DFT results

low-density amorphous InGaZnO4 (5.24 g/cm³) with one O atom replaced by F (at an O site originally bonded to Ga at 1.81 Å, Ga at 1.86 Å, Zn at 2.00 Å) was studied in HSE06 (remark: a learned potential made the glass; not checked against measurements; one site in one model), where its transition level below conduction band (+1/-1) equals -0.57 eV.